With LDA, we obtain for trigonal SrAl2C2 (strontium aluminum carbide) in P-3m1, trigonal (+0.8% biaxial strain in the (0001) plane) a total energy per atom referenced to zero strain of 1.648 meV/atom and an average in-plane normal stress (+ tensile, − compressive) of 2.459 GPa. With r2SCAN, we obtain for monoclinic Bi3 Br2 I1 Sr6 in C2/m, monoclinic a computed energy band gap of 1.14 eV.